Computed values

r2SCAN+rVV10 gives the potassium zinc tin telluride K2ZnSnTe4 [I-42m, No. 121] a density of 4.91 g/cm3 and a crystal binding energy relative to isolated atoms of 2.88 eV/atom.

DFT (r2SCAN) predicts that InNb6O5(BO3)2 [P-3m1, No. 164] has a density of 5.34 g/cm3, a decomposition energy ΔEd (compound minus competing phases) of 177 meV/atom, a crystal binding energy relative to isolated atoms of 6.47 eV/atom and a density of states at the Fermi energy of 0.39 per eV per atom.

r2SCAN+rVV10 gives the bismuth oxide BiO2 [C2/c, No. 15] a density of 9.54 g/cm3, a decomposition energy ΔEd (compound minus competing phases) of -13 meV/atom and a crystal binding energy relative to isolated atoms of 3.92 eV/atom.

DFT (r2SCAN) gives the molybdenum oxide MoO3 [P21, No. 4] a density of 4.10 g/cm3, a decomposition energy ΔEd (compound minus competing phases) of 15 meV/atom and a crystal binding energy relative to isolated atoms of 5.59 eV/atom. Experimentally, MoO3 (rhombic, Pnma) has a density of 4.7 g/cm³ and a cohesive energy of 5.5367 eV per atom (0 K).

r2SCAN+rVV10 predicts that Tl2LaSb4O12Cl [R-3, No. 148] has a density of 6.41 g/cm3 and a crystal binding energy relative to isolated atoms of 4.60 eV/atom.

r2SCAN+rVV10 gives TlAsO4 [Cmcm] a density of 6.95 g/cm3, a decomposition energy ΔEd (compound minus competing phases) of 25 meV/atom and a crystal binding energy relative to isolated atoms of 3.97 eV/atom.

DFT (r2SCAN) gives Sr3AlHO4 [I4/mcm] a density of 4.65 g/cm3, a decomposition energy ΔEd (compound minus competing phases) of -24 meV/atom and a crystal binding energy relative to isolated atoms of 5.28 eV/atom.

rev-vdW-DF2 predicts that the bismuth palladium sulfide Bi2Pd3S6 [P-3m1, No. 164] has a density of 6.54 g/cm3 and a decomposition energy ΔEd (compound minus competing phases) of 77 meV/atom.